PBEsol on r2SCAN+rVV10 geometries gives polar o-phase (Pca21) Hf0.5Zr0.5O2(001) with RuAl(110) top and bottom contacts shorted together (8 cation planes thick, ordered alloy, CsCl-type RuAl strained to fit the film, abrupt single-domain model, polarization counted from cubic fluorite, with 1/2 O added and 1/2 H added for each outermost cation at its top interface, polarized toward the top interface) (remark: not checked against measurements; includes any change in the interface's reconstruction) an interfacial OH formation energy relative to the stoichiometric interface, with O2 and H2 at 0 K and no corrections of -4.28 eV per OH added.